Q: What does r2SCAN give for Si-site Co in B20 nickel monosilicide (1 out of 16)?
A: The electronic DOS in a window of about ±0.4 eV centered on the Fermi energy is 0.329 states/eV per atom.

Task: estimate the HSE06+D3(BJ) result for a neutral Al vacancy (site 3 of 4) in GaAlTeSe [P3m1] (48-atom cell).
Answer: calculated energy separation between the highest filled and lowest empty states 0.000 eV and maximum spin magnetic moment on a single atom 0.092 Bohr magnetons

Q: What does LDA give for a neutral In antisite on the Zn site in Au2InZn2 [No. 127] (30-atom supercell)?
A: The electronic DOS in a window of about ±0.4 eV centered on the Fermi energy is 0.307 states/eV per atom.

Task: estimate the HSE06 result for a (010) slab of AsGePZn [No. 9] (15.7 Å slab).
Answer: E_surf 0.74 J m⁻²

Task: estimate the PBEsol result for CrGeZr [No. 189].
Answer: transverse wave speed cT in a polycrystalline solid 3.455 km/s and θD from the mean sound velocity 452.9 K

Task: estimate the LDA result for a neutral Y monovacancy (14-fold site) in AlCu2Y3 [No. 123] (24-atom supercell).
Answer: electronic DOS in a window of about ±0.4 eV centered on the Fermi energy 0.719 states/eV per atom

Q: What does EV93 give for a (010) slab of MoV3 [No. 63] (4.2 Å slab)?
A: The electronic DOS in a window of about ±0.2 eV centered on the Fermi energy is 1.646 states/eV per atom.

Q: What does PBEsol give for a neutral In monovacancy in InNi3Sn2 [No. 191] (vs. pure elements, 36 atoms/cell)?
A: The E_form is 2.51 eV.

Task: estimate the vdW-DF-cx result for a (10-10) slab of IrLa6Sn2 [No. 189] (7.3 Å slab).
Answer: electronic DOS in a window of about ±0.2 eV centered on the Fermi energy 1.082 states/eV per atom

Q: What does WC give for a neutral H monovacancy in F2HLi [No. 194] (vs. pure elements, 32 atoms/cell) (remark: doubtful: it includes the strain energy of another functional's geometry)?
A: The E_form is 4.07 eV.

Q: What does HSE06 give for Sc substituting for W in WO3 [P-421m] (1 in 8) (remark: doubtful)?
A: The calculated largest gap near EF is 2.124 eV.
Experiment gives undoped WO3 (P21/c) a band gap of 2.6 eV.

Task: estimate the r2SCAN result for the (100) surface of Ga3Al2P5 [C2] (17.2 Å film).
Answer: calculated band gap 1.50 eV

Q: What does SevenNet-l3i5 (machine-learned potential) give for Sn-site Al in Ge3Si2Sn [No. 4] (1 out of 4)?
A: The energy of substitution is -0.12 eV.

Task: estimate the PBEsol result for a (001) surface slab of LiYbO2 (lithium ytterbium oxide) (about 7 Å thick, with yttrium in place of the outermost ytterbium) (remark: 4f levels left out).
Answer: EA 1.37 eV

Q: What does LDA give for 4H-NbSe2 [P-6m2]?
A: The electronic DOS in a window of about ±0.4 eV centered on the Fermi energy is 0.740 states/eV per atom.

Task: estimate the HSE12s result for a neutral Se monovacancy (next to 3 Zr) in LiMn2Se6Zr [No. 164] (30-atom supercell).
Answer: maximum spin magnetic moment on a single atom 4.264 Bohr magnetons

Task: estimate the r²SCAN+D3(BJ)+SOC result for the (100) surface of AgAl [C2/m] (4.1 Å film).
Answer: vacuum work function 4.32 eV

Q: What does HSE06 give for a neutral B monovacancy (site 3 of 3) in B5H3O11Sr2 [No. 5] (vs. pure elements, 42 atoms/cell)?
A: The E_form is 9.18 eV.

Q: What does LDA give for a (001) slab of orthorhombic perovskite yttrium indate (5.5 Å slab)?
A: The ionization energy is 6.35 eV.

Task: estimate the r2SCAN result for AgPt2Se4 [No. 141].
Answer: electronic DOS in a window of about ±0.4 eV centered on the Fermi energy 0.461 states/eV per atom

Q: What does PBEsol give for a neutral Sb-on-Al antisite (next to 3 As and 1 Sb) in GaAlAsSb [R3m] (32-atom cell)?
A: The calculated energy separation between the highest filled and lowest empty states is 0.000 eV.

Q: What does BEEF-vdW give for Ir3W [No. 59]?
A: The electronic DOS in a window of about ±0.2 eV centered on the Fermi energy is 0.625 states/eV per atom.

Task: estimate the PBEsol result for Al5Co2IrNiPt [No. 8].
Answer: average distance between Ni and its 8 nearest neighbours 2.493 Å and average distance between Ir and its 8 nearest neighbours 2.553 Å

Task: estimate the PET-OMat-S (machine-learned potential) result for a (10-10) slab of CoMn [No. 164] (6.3 Å slab).
Answer: E_surf 2.53 J m⁻²

Q: What does PBEsol give for a (010) slab of ordered PbSe0.6Te0.4 [No. 71] (9.4 Å slab)?
A: The EA is 3.93 eV.

Task: estimate the MACE-MPA-0 (machine-learned potential) result for AsLaORh [No. 129].
Answer: lowest zone-center optical phonon frequency (negative if imaginary) 58.12 1/cm

Task: estimate the HSE06 result for a (100) slab of ordered NaIn0.5Ga0.5Se2 [No. 82] (16.8 Å slab).
Answer: EA 3.80 eV

Q: What does r²SCAN-L give for AsBaPt3 [No. 63] (remark: doubtful: it includes the strain energy of another functional's geometry)?
A: The ΔHf is -0.69 eV per atom.

Task: estimate the HSE06 result for a (001) slab of Rh6Ti5V [No. 71] (6.0 Å slab).
Answer: electronic DOS in a window of about ±0.2 eV centered on the Fermi energy 0.461 states/eV per atom

Q: What does r²SCAN+D3(BJ) give for SSe7Sn3V [No. 6]?
A: The maximum spin magnetic moment on a single atom is 1.262 Bohr magnetons.

Q: What does MACE-MPA-0 (machine-learned potential) give for Fe2Ni6Pd [No. 12]?
A: The G_Hill is 88.04 GPa, the aggregate Young's modulus Y (VRH) is 229.9 GPa, the Poisson's ratio (Voigt–Reuss–Hill average) is 0.306, the longitudinal sound velocity vl (polycrystalline) is 5.920 km/s, the transverse wave speed cT in a polycrystalline solid is 3.132 km/s and the θD from the mean sound velocity is 458.8 K.

Task: estimate the HSE12 result for CrMo8W2 [No. 12].
Answer: electronic DOS in a window of about ±0.4 eV centered on the Fermi energy 0.406 states/eV per atom